Task: estimate the DFT-PBE result for a two-dimensional crystal of CrPtSe4 (remark: doubtful: the cell and its end members may not have kept one structure).
Answer: E_mix (reference: CrSe2 and PtSe2 sheets of the same type) 52.15 meV atom⁻¹